Simulation summary

DFT (LDA) predicts that monoclinic Ti3RhCo2Ir6 [P2/m] (remark: doubtful: it includes the strain energy of another functional's geometry) has an enthalpy of mixing ΔH_mix from the P2/m end members Ti3RhCo8 and Ti3RhIr8 of -17.71 meV per atom.